{"formula": "O vacancy near the SiO2/strained-Si0.75Ge0.25(001) interface, strain set by Si", "case": "3.0 Å from interface 2 on the amorphous SiO2 side, site bound to 2 Si, Fermi energy at the Si0.75Ge0.25 valence band edge, chemical potential from molecular O2", "xc": "DFT-r2SCAN", "remark": "one site in one model; not checked against measurements", "formation energy of the 0 charge state [eV]": 6.23}